{"formula": "6R-TaS₂", "case": "substitutional N impurity at the S site (site 1 of 4), 1 in 16", "xc": "r2SCAN+rVV10", "remark": "doubtful: the cells may differ in a second way, such as a distortion that only some of them made, so their differences needn't come from the stated change", "density of electronic states g(E) within roughly 0.4 eV on either side of the Fermi level [states/eV per atom]": 0.446}